clean Mo(110) vs. a-Si<sub>3</sub>N<sub>4</sub> bearing 4.3 NH<sub>2</sub>/nm² and 4.3 NH/nm², initial uptake of MoCl5 after the inhibitor HCOOH (100 Pa; a full layer wherever it stays), at 10 Pa precursor / transition-state theory on r2SCAN+rVV10 (no better than guessing on published processes) (remark: this method missed its lab check on sticking probabilities; first steps on ideal surfaces, not a film's selectivity; one patch of a glass that a learned potential made; the limits are for a further step that takes 1 s or no time; the slab has a lower form; this approach missed its lab check on selectivity; uptake on Si3N4 may be too low) / lower limit of log10 of the uptake rate on Mo(110) over that on Si3N4 (250 °C) -2.0 / upper limit of log10 of the uptake rate on Mo(110) over that on Si3N4 (250 °C) 6.1